DFT results

Within PBEsol, a pseudomorphic Cu film on Al(110) (remark: the same calculation in r2SCAN+rVV10 missed its lab check on wetting; includes a change of the substrate itself) is found to have a formation energy per atom of monolayer 1 relative to the unstrained bulk metal (negative = wetting) of -0.11 eV, a change in surface energy on adding the first monolayer, relative to the bulk metal of -0.15 J m⁻², a −E_ads per atom for the first monolayer, relative to free atoms (positive = bound) of 4.18 eV and an energy of the substrate-capped first monolayer relative to the uncapped overlayer, per film atom of 0.12 eV.

a pseudomorphic Co film on Ru(0001) was studied in rev-vdW-DF2 (remark: the same calculation in r2SCAN+rVV10 missed its lab check on wetting), where its formation energy per atom of monolayer 1 relative to the unstrained bulk metal (negative = wetting) equals 0.09 eV, its ΔE per atom for adding monolayer 2 from unstrained bulk metal equals 0.12 eV, its ΔE per atom for adding monolayer 3 from unstrained bulk metal equals 0.23 eV, its change in surface energy on adding the first monolayer, relative to the bulk metal equals 0.22 J m⁻², its −E_ads per atom for the first monolayer, relative to free atoms (positive = bound) equals 5.08 eV and its energy of the substrate-capped first monolayer relative to the uncapped overlayer, per film atom equals 0.31 eV.

pseudomorphic Mo on bare TiC(100) was studied in r2SCAN+rVV10 (remark: this method missed its lab check on wetting), where its formation energy per atom of monolayer 1 relative to the unstrained bulk metal (negative = wetting) equals 1.35 eV, its ΔE per atom for adding monolayer 2 from unstrained bulk metal equals -0.13 eV, its ΔE per atom for adding monolayer 3 from unstrained bulk metal equals 0.35 eV, its change in surface energy on adding the first monolayer, relative to the bulk metal equals 2.31 J m⁻² and its −E_ads per atom for the first monolayer, relative to free atoms (positive = bound) equals 4.64 eV.

Within RPBE, a pseudomorphic Re film on Mg(0001) (remark: the same calculation in r2SCAN+rVV10 missed its lab check on wetting) is found to have a formation energy per atom of monolayer 1 relative to the unstrained bulk metal (negative = wetting) of 3.06 eV, a ΔE per atom for adding monolayer 2 from unstrained bulk metal of -0.43 eV, a ΔE per atom for adding monolayer 3 from unstrained bulk metal of 0.98 eV, a change in surface energy on adding the first monolayer, relative to the bulk metal of 5.43 J m⁻², a −E_ads per atom for the first monolayer, relative to free atoms (positive = bound) of 3.98 eV and an energy of the substrate-capped first monolayer relative to the uncapped overlayer, per film atom of -1.13 eV.

a pseudomorphic Fe film on Cu(100) was studied in PBEsol (remark: the same calculation in r2SCAN+rVV10 missed its lab check on wetting), where its formation energy per atom of monolayer 1 relative to the unstrained bulk metal (negative = wetting) equals 0.69 eV, its ΔE per atom for adding monolayer 2 from unstrained bulk metal equals 0.05 eV, its ΔE per atom for adding monolayer 3 from unstrained bulk metal equals 0.19 eV, its change in surface energy on adding the first monolayer, relative to the bulk metal equals 1.74 J m⁻², its −E_ads per atom for the first monolayer, relative to free atoms (positive = bound) equals 4.97 eV and its energy of the substrate-capped first monolayer relative to the uncapped overlayer, per film atom equals -0.32 eV.

a pseudomorphically strained Mg thin film on an adsorbate-free TaC(100) substrate was studied in PBEsol (remark: the same calculation in r2SCAN+rVV10 missed its lab check on wetting), where its formation energy per atom of monolayer 1 relative to the unstrained bulk metal (negative = wetting) equals -0.27 eV, its ΔE per atom for adding monolayer 2 from unstrained bulk metal equals -0.02 eV, its ΔE per atom for adding monolayer 3 from unstrained bulk metal equals 0.03 eV, its change in surface energy on adding the first monolayer, relative to the bulk metal equals -0.44 J m⁻² and its −E_ads per atom for the first monolayer, relative to free atoms (positive = bound) equals 1.99 eV.

a pseudomorphic Cu film on Nb(110) was studied in r2SCAN+rVV10 (remark: this method missed its lab check on wetting), where its formation energy per atom of monolayer 1 relative to the unstrained bulk metal (negative = wetting) equals -0.02 eV, its ΔE per atom for adding monolayer 2 from unstrained bulk metal equals 0.23 eV, its ΔE per atom for adding monolayer 3 from unstrained bulk metal equals 0.40 eV, its change in surface energy on adding the first monolayer, relative to the bulk metal equals -0.04 J m⁻², its −E_ads per atom for the first monolayer, relative to free atoms (positive = bound) equals 4.15 eV and its energy of the substrate-capped first monolayer relative to the uncapped overlayer, per film atom equals 0.76 eV.

pseudomorphic V on Ni(111) was studied in r2SCAN+rVV10 (remark: this method missed its lab check on wetting), where its formation energy per atom of monolayer 1 relative to the unstrained bulk metal (negative = wetting) equals 0.46 eV, its change in surface energy on adding the first monolayer, relative to the bulk metal equals 1.43 J m⁻² and its −E_ads per atom for the first monolayer, relative to free atoms (positive = bound) equals 4.45 eV.

a pseudomorphic V film on Al(110) was studied in RPBE (remark: the same calculation in r2SCAN+rVV10 missed its lab check on wetting), where its formation energy per atom of monolayer 1 relative to the unstrained bulk metal (negative = wetting) equals 0.82 eV, its ΔE per atom for adding monolayer 2 from unstrained bulk metal equals 0.28 eV, its ΔE per atom for adding monolayer 3 from unstrained bulk metal equals -0.20 eV, its change in surface energy on adding the first monolayer, relative to the bulk metal equals 1.12 J m⁻², its −E_ads per atom for the first monolayer, relative to free atoms (positive = bound) equals 4.02 eV and its energy of the substrate-capped first monolayer relative to the uncapped overlayer, per film atom equals -1.04 eV.

Within PBEsol, pseudomorphic Co on bare Ta-terminated theta-TaN(0001) (remark: the same calculation in r2SCAN+rVV10 missed its lab check on wetting) is found to have a formation energy per atom of monolayer 1 relative to the unstrained bulk metal (negative = wetting) of -0.01 eV, a ΔE per atom for adding monolayer 2 from unstrained bulk metal of 0.65 eV, a ΔE per atom for adding monolayer 3 from unstrained bulk metal of 0.52 eV, a change in surface energy on adding the first monolayer, relative to the bulk metal of -0.02 J m⁻² and a −E_ads per atom for the first monolayer, relative to free atoms (positive = bound) of 5.83 eV.

Within r2SCAN+rVV10, a pseudomorphic Ru film on Cu(111) (remark: this method missed its lab check on wetting) is found to have a formation energy per atom of monolayer 1 relative to the unstrained bulk metal (negative = wetting) of 0.94 eV, a ΔE per atom for adding monolayer 2 from unstrained bulk metal of 0.29 eV, a ΔE per atom for adding monolayer 3 from unstrained bulk metal of 0.38 eV, a change in surface energy on adding the first monolayer, relative to the bulk metal of 2.73 J m⁻², a −E_ads per atom for the first monolayer, relative to free atoms (positive = bound) of 5.73 eV and an energy of the substrate-capped first monolayer relative to the uncapped overlayer, per film atom of -0.06 eV.

Within rev-vdW-DF2, a pseudomorphic Fe overlayer on bare TiN(111)-Ti (remark: the same calculation in r2SCAN+rVV10 missed its lab check on wetting; the slab's magnetism may be an artefact; a layer relaxed to another structure in this method) is found to have a formation energy per atom of monolayer 1 relative to the unstrained bulk metal (negative = wetting) of 0.44 eV, a ΔE per atom for adding monolayer 2 from unstrained bulk metal of 0.25 eV, a change in surface energy on adding the first monolayer, relative to the bulk metal of 0.91 J m⁻² and a −E_ads per atom for the first monolayer, relative to free atoms (positive = bound) of 4.59 eV.

a pseudomorphic Ti film on Pt(100) was studied in RPBE (remark: the same calculation in r2SCAN+rVV10 missed its lab check on wetting), where its formation energy per atom of monolayer 1 relative to the unstrained bulk metal (negative = wetting) equals -0.85 eV, its ΔE per atom for adding monolayer 2 from unstrained bulk metal equals -0.22 eV, its ΔE per atom for adding monolayer 3 from unstrained bulk metal equals 0.06 eV, its change in surface energy on adding the first monolayer, relative to the bulk metal equals -1.71 J m⁻², its −E_ads per atom for the first monolayer, relative to free atoms (positive = bound) equals 5.66 eV and its energy of the substrate-capped first monolayer relative to the uncapped overlayer, per film atom equals -1.83 eV.

pseudomorphic Pt on Al(110) was studied in r2SCAN+rVV10 (remark: this method missed its lab check on wetting; the first layer mixes with or tears the substrate; includes a change of the substrate itself), where its formation energy per atom of monolayer 1 relative to the unstrained bulk metal (negative = wetting) equals -2.12 eV, its change in surface energy on adding the first monolayer, relative to the bulk metal equals -3.01 J m⁻² and its −E_ads per atom for the first monolayer, relative to free atoms (positive = bound) equals 8.23 eV.

Within RPBE, a pseudomorphic Os film on Cu(100) (remark: the same calculation in r2SCAN+rVV10 missed its lab check on wetting) is found to have a formation energy per atom of monolayer 1 relative to the unstrained bulk metal (negative = wetting) of 1.42 eV, a ΔE per atom for adding monolayer 2 from unstrained bulk metal of 0.44 eV, a ΔE per atom for adding monolayer 3 from unstrained bulk metal of 0.40 eV, a change in surface energy on adding the first monolayer, relative to the bulk metal of 3.38 J m⁻², a −E_ads per atom for the first monolayer, relative to free atoms (positive = bound) of 6.17 eV and an energy of the substrate-capped first monolayer relative to the uncapped overlayer, per film atom of -0.36 eV.

pseudomorphic Ti on bare θ-TaN(0001), ending in Ta was studied in RPBE (remark: the same calculation in r2SCAN+rVV10 missed its lab check on wetting), where its formation energy per atom of monolayer 1 relative to the unstrained bulk metal (negative = wetting) equals -0.32 eV, its ΔE per atom for adding monolayer 2 from unstrained bulk metal equals 0.02 eV, its ΔE per atom for adding monolayer 3 from unstrained bulk metal equals 0.05 eV, its change in surface energy on adding the first monolayer, relative to the bulk metal equals -0.68 J m⁻² and its −E_ads per atom for the first monolayer, relative to free atoms (positive = bound) equals 5.13 eV.

Within RPBE, pseudomorphic Mo on bare Ta-terminated theta-TaN(0001) (remark: the same calculation in r2SCAN+rVV10 missed its lab check on wetting) is found to have a formation energy per atom of monolayer 1 relative to the unstrained bulk metal (negative = wetting) of 0.18 eV, a ΔE per atom for adding monolayer 2 from unstrained bulk metal of 0.14 eV, a ΔE per atom for adding monolayer 3 from unstrained bulk metal of 0.30 eV, a change in surface energy on adding the first monolayer, relative to the bulk metal of 0.40 J m⁻² and a −E_ads per atom for the first monolayer, relative to free atoms (positive = bound) of 5.47 eV.

a pseudomorphic Ta film on Ir(100) was studied in PBEsol (remark: the same calculation in r2SCAN+rVV10 missed its lab check on wetting), where its formation energy per atom of monolayer 1 relative to the unstrained bulk metal (negative = wetting) equals -0.41 eV, its ΔE per atom for adding monolayer 2 from unstrained bulk metal equals -0.13 eV, its ΔE per atom for adding monolayer 3 from unstrained bulk metal equals 0.23 eV, its change in surface energy on adding the first monolayer, relative to the bulk metal equals -0.90 J m⁻², its −E_ads per atom for the first monolayer, relative to free atoms (positive = bound) equals 9.34 eV and its energy of the substrate-capped first monolayer relative to the uncapped overlayer, per film atom equals -0.92 eV.

Within PBEsol, pseudomorphic W on bare WC(0001), ending in W (remark: the same calculation in r2SCAN+rVV10 missed its lab check on wetting) is found to have a formation energy per atom of monolayer 1 relative to the unstrained bulk metal (negative = wetting) of 0.59 eV, a ΔE per atom for adding monolayer 2 from unstrained bulk metal of 0.14 eV, a ΔE per atom for adding monolayer 3 from unstrained bulk metal of 0.35 eV, a change in surface energy on adding the first monolayer, relative to the bulk metal of 1.29 J m⁻² and a −E_ads per atom for the first monolayer, relative to free atoms (positive = bound) of 8.55 eV.

pseudomorphic Au on Pd(110) was studied in rev-vdW-DF2 (remark: the same calculation in r2SCAN+rVV10 missed its lab check on wetting), where its formation energy per atom of monolayer 1 relative to the unstrained bulk metal (negative = wetting) equals -0.49 eV, its ΔE per atom for adding monolayer 2 from unstrained bulk metal equals -0.06 eV, its ΔE per atom for adding monolayer 3 from unstrained bulk metal equals -0.03 eV, its change in surface energy on adding the first monolayer, relative to the bulk metal equals -0.72 J m⁻², its −E_ads per atom for the first monolayer, relative to free atoms (positive = bound) equals 3.86 eV and its energy of the substrate-capped first monolayer relative to the uncapped overlayer, per film atom equals 0.27 eV.

pseudomorphic Zr on V(100) was studied in rev-vdW-DF2 (remark: the same calculation in r2SCAN+rVV10 missed its lab check on wetting), where its formation energy per atom of monolayer 1 relative to the unstrained bulk metal (negative = wetting) equals -0.42 eV, its ΔE per atom for adding monolayer 2 from unstrained bulk metal equals 0.29 eV, its ΔE per atom for adding monolayer 3 from unstrained bulk metal equals -0.12 eV, its change in surface energy on adding the first monolayer, relative to the bulk metal equals -0.75 J m⁻², its −E_ads per atom for the first monolayer, relative to free atoms (positive = bound) equals 6.77 eV and its energy of the substrate-capped first monolayer relative to the uncapped overlayer, per film atom equals 1.27 eV.

Within PBEsol, pseudomorphic Rh on Ag(111) (remark: the same calculation in r2SCAN+rVV10 missed its lab check on wetting) is found to have a formation energy per atom of monolayer 1 relative to the unstrained bulk metal (negative = wetting) of 1.10 eV, a ΔE per atom for adding monolayer 2 from unstrained bulk metal of 0.13 eV, a ΔE per atom for adding monolayer 3 from unstrained bulk metal of 0.19 eV, a change in surface energy on adding the first monolayer, relative to the bulk metal of 2.49 J m⁻², a −E_ads per atom for the first monolayer, relative to free atoms (positive = bound) of 5.57 eV and an energy of the substrate-capped first monolayer relative to the uncapped overlayer, per film atom of -0.44 eV.

a pseudomorphic Rh film on Ti(0001) was studied in r2SCAN+rVV10 (remark: this method missed its lab check on wetting; the slab's magnetism may be an artefact), where its formation energy per atom of monolayer 1 relative to the unstrained bulk metal (negative = wetting) equals -0.99 eV, its ΔE per atom for adding monolayer 2 from unstrained bulk metal equals 0.85 eV, its ΔE per atom for adding monolayer 3 from unstrained bulk metal equals 0.16 eV, its change in surface energy on adding the first monolayer, relative to the bulk metal equals -2.14 J m⁻², its −E_ads per atom for the first monolayer, relative to free atoms (positive = bound) equals 6.78 eV and its energy of the substrate-capped first monolayer relative to the uncapped overlayer, per film atom equals 0.08 eV.

Within rev-vdW-DF2, a pseudomorphic Co film on Ir(100) (remark: the same calculation in r2SCAN+rVV10 missed its lab check on wetting) is found to have a formation energy per atom of monolayer 1 relative to the unstrained bulk metal (negative = wetting) of -0.06 eV, a ΔE per atom for adding monolayer 2 from unstrained bulk metal of 0.08 eV, a ΔE per atom for adding monolayer 3 from unstrained bulk metal of 0.08 eV, a change in surface energy on adding the first monolayer, relative to the bulk metal of -0.12 J m⁻², a −E_ads per atom for the first monolayer, relative to free atoms (positive = bound) of 5.23 eV and an energy of the substrate-capped first monolayer relative to the uncapped overlayer, per film atom of 0.18 eV.

Within PBEsol, a coherently strained Ru film on a WS2 monolayer (remark: the same calculation in r2SCAN+rVV10 missed its lab check on wetting) is found to have a formation energy per atom of monolayer 1 relative to the unstrained bulk metal (negative = wetting) of 2.71 eV, a ΔE per atom for adding monolayer 2 from unstrained bulk metal of 1.06 eV, a ΔE per atom for adding monolayer 3 from unstrained bulk metal of 0.71 eV, a change in surface energy on adding the first monolayer, relative to the bulk metal of 5.06 J m⁻² and a −E_ads per atom for the first monolayer, relative to free atoms (positive = bound) of 5.06 eV.

Within PBEsol, pseudomorphic Rh on Ta(100) (remark: the same calculation in r2SCAN+rVV10 missed its lab check on wetting) is found to have a formation energy per atom of monolayer 1 relative to the unstrained bulk metal (negative = wetting) of -1.43 eV, a ΔE per atom for adding monolayer 2 from unstrained bulk metal of 0.68 eV, a ΔE per atom for adding monolayer 3 from unstrained bulk metal of 0.23 eV, a change in surface energy on adding the first monolayer, relative to the bulk metal of -2.12 J m⁻², a −E_ads per atom for the first monolayer, relative to free atoms (positive = bound) of 8.10 eV and an energy of the substrate-capped first monolayer relative to the uncapped overlayer, per film atom of 1.00 eV.

Within RPBE, a pseudomorphic Ti film on Ag(111) (remark: the same calculation in r2SCAN+rVV10 missed its lab check on wetting) is found to have a formation energy per atom of monolayer 1 relative to the unstrained bulk metal (negative = wetting) of 0.82 eV, a ΔE per atom for adding monolayer 2 from unstrained bulk metal of -0.26 eV, a ΔE per atom for adding monolayer 3 from unstrained bulk metal of 0.11 eV, a change in surface energy on adding the first monolayer, relative to the bulk metal of 1.70 J m⁻², a −E_ads per atom for the first monolayer, relative to free atoms (positive = bound) of 4.00 eV and an energy of the substrate-capped first monolayer relative to the uncapped overlayer, per film atom of -0.62 eV.

Within rev-vdW-DF2, a pseudomorphic Re film on V(100) (remark: the same calculation in r2SCAN+rVV10 missed its lab check on wetting) is found to have a formation energy per atom of monolayer 1 relative to the unstrained bulk metal (negative = wetting) of 0.09 eV, a ΔE per atom for adding monolayer 2 from unstrained bulk metal of 0.06 eV, a ΔE per atom for adding monolayer 3 from unstrained bulk metal of 0.20 eV, a change in surface energy on adding the first monolayer, relative to the bulk metal of 0.17 J m⁻², a −E_ads per atom for the first monolayer, relative to free atoms (positive = bound) of 7.99 eV and an energy of the substrate-capped first monolayer relative to the uncapped overlayer, per film atom of -0.65 eV.

Within PBEsol, a coherent Pd film on TiN(111) whose next N plane is entirely O (remark: the same calculation in r2SCAN+rVV10 missed its lab check on wetting; an idealized termination) is found to have a formation energy per atom of monolayer 1 relative to the unstrained bulk metal (negative = wetting) of 1.57 eV, a ΔE per atom for adding monolayer 2 from unstrained bulk metal of 0.05 eV, a ΔE per atom for adding monolayer 3 from unstrained bulk metal of 0.08 eV, a change in surface energy on adding the first monolayer, relative to the bulk metal of 3.26 J m⁻² and a −E_ads per atom for the first monolayer, relative to free atoms (positive = bound) of 2.87 eV.

a pseudomorphic Mo film on Ta(110) was studied in PBEsol (remark: the same calculation in r2SCAN+rVV10 missed its lab check on wetting), where its formation energy per atom of monolayer 1 relative to the unstrained bulk metal (negative = wetting) equals 0.11 eV, its ΔE per atom for adding monolayer 2 from unstrained bulk metal equals 0.07 eV, its ΔE per atom for adding monolayer 3 from unstrained bulk metal equals 0.08 eV, its change in surface energy on adding the first monolayer, relative to the bulk metal equals 0.23 J m⁻², its −E_ads per atom for the first monolayer, relative to free atoms (positive = bound) equals 7.01 eV and its energy of the substrate-capped first monolayer relative to the uncapped overlayer, per film atom equals -0.21 eV.

Within r2SCAN+rVV10, pseudomorphic Os on V(100) (remark: this method missed its lab check on wetting; the slab's magnetism may be an artefact) is found to have a formation energy per atom of monolayer 1 relative to the unstrained bulk metal (negative = wetting) of -0.37 eV, a ΔE per atom for adding monolayer 2 from unstrained bulk metal of 1.14 eV, a ΔE per atom for adding monolayer 3 from unstrained bulk metal of 0.39 eV, a change in surface energy on adding the first monolayer, relative to the bulk metal of -0.67 J m⁻², a −E_ads per atom for the first monolayer, relative to free atoms (positive = bound) of 8.93 eV and an energy of the substrate-capped first monolayer relative to the uncapped overlayer, per film atom of -0.68 eV.

a pseudomorphic Os film on Au(110) was studied in r2SCAN+rVV10 (remark: this method missed its lab check on wetting; includes a change of the substrate itself), where its formation energy per atom of monolayer 1 relative to the unstrained bulk metal (negative = wetting) equals 3.14 eV, its ΔE per atom for adding monolayer 2 from unstrained bulk metal equals 0.05 eV, its change in surface energy on adding the first monolayer, relative to the bulk metal equals 4.24 J m⁻², its −E_ads per atom for the first monolayer, relative to free atoms (positive = bound) equals 5.42 eV and its energy of the substrate-capped first monolayer relative to the uncapped overlayer, per film atom equals -0.66 eV.